Computed values

At the r2SCAN+U+rVV10 level, Ac2NiO4 [I4/mmm] shows a maximum magnetic moment on an individual atom of 1.61 μB, a saturation magnetisation μ_0M_s of 0.00 T and a min(E_non-FM) − EFM of -128 meV per magnetic atom. According to DFT (r2SCAN), K4PbO4 [P-1, No. 2] has a formation energy from the elements of -1.41 eV/atom.